* otherwise H-terminated Si(001)-(2×1), reaction SiH2Cl* + H* → SiH2* + HCl(g) (elimination from an adsorbed fragment; the group's Cl leaves with the other site's H, and its Si atom bonds to that site) at neighbouring atoms of two dimers in one row (Si-SiH2Cl and Si-H), in-plane supercell area 2.36 nm²: transition-state theory on rev-vdW-DF2//r²SCAN+rVV10 (remark: not checked against measurements) base-10 logarithm of the rate constant (s⁻¹) at 400 °C, with the start of the path as the reference state -6.1, base-10 logarithm of the rate constant (s⁻¹) at 600 °C, with the start of the path as the reference state -1.6, base-10 logarithm of the rate constant (s⁻¹) at 800 °C, with the start of the path as the reference state 1.2, base-10 logarithm of the rate constant (s⁻¹) at 1000 °C, with the start of the path as the reference state 3.1